Crystal	Space group	System	Method	Remark	Result	experiment
Ca4HfNb3N8	R-3m	neutral Nb vacancy, 32-atom cell	optB88-vdW	-	mean density of states in a window of roughly ±0.4 eV centred on EF 0.215 states/eV per atom	-
wurtzite zinc monoxide	-	H atom occupying an O lattice site (H_O), substitution level 1/24	PBEsol+D3	-	calculated widest band gap in the vicinity of the Fermi level 1.105 eV; calculated HOMO-LUMO gap 0.000 eV	undoped ZnO (P63mc): band gap = 3.35 eV (300 K)
monoclinic zirconium palladium germanide ZrPdGe	P2₁/m	(010) face, 3.9-Å-thick slab	r2SCAN+SOC	-	conduction band minimum below the vacuum level 4.35 eV	-
tetragonal Ba₃Pd₄Zn₄ intermetallic	I4̄2m	-	r2SCAN	-	lattice parameter a 8.014 angstrom; lattice parameter c 8.002 angstrom	-
cubic SrCaPt intermetallic	F4̄3m	neutral Ca on the Sr site (Ca_Sr), 48-atom supercell, referenced to the pure elements	LDA	doubtful: it includes the strain energy of another functional's geometry	E_f -0.04 eV	-
monoclinic tantalum titanium phosphide TaTiP₂	Pc	-	SOGGA	-	mean density of states in a window of roughly ±0.4 eV centred on EF 0.662 states/eV per atom	-
tetragonal Mo₂CoNi intermetallic	P4/mmm	neutral Co on the Ni site (Co_Ni), 32-atom supercell, referenced to the pure elements	r2SCAN+rVV10	-	E_f 0.44 eV	-
scandium(III) iodide	-	Y atom occupying a Sc lattice site (Y_Sc) in a sheet, substitution level 1/8	PBEsol	-	ΔE_sub -0.58 eV	-
monoclinic manganese palladium telluride MnPdTe₄	C2/m	(010) face, 4.0-Å-thick slab	PBEsol	-	work function φ 4.45 eV	-
rhombohedral Li₄BaBi₂ intermetallic	R3̄m	(101̄0) face, 7.0-Å-thick slab	PBEsol	doubtful: the cells may differ in a second way, such as a distortion that only some of them made, so their differences needn't come from the stated change	E_surf 0.72 J/m2	-
trigonal AuCu₂Sn₃ intermetallic	P3̄m1	(101̄0) face, 3.6-Å-thick slab	HSE12s	-	mean density of states in a window of roughly ±0.2 eV centred on EF 0.427 states/eV per atom	-
trigonal tantalum niobium carbide TaNbC	P3m1	(112̄0) face, 4.7-Å-thick slab	r2SCAN	-	mean density of states in a window of roughly ±0.2 eV centred on EF 0.789 states/eV per atom	-